r2SCAN on HSE06 geometries gives a Te substitutional on O in monoclinic zirconium dioxide (charge -1, spin 1/2, on the O site with 3 Zr at a mean 2.09 Å, about C1 symmetry, nucleus: Zr with 7 O at 2.04 to 2.30 Å, 3.07 Å from the atom with the most spin) (remark: hardly checked against measurements for such a metal; the orbital term is left out, and may be large; the isotropic part lacks core polarization; in a test radical the isotropic part was over 25% off the all-electron value) a ⁹¹Zr anisotropic hyperfine coupling constant b (A∥ = a + 2b) of -6.11 MHz.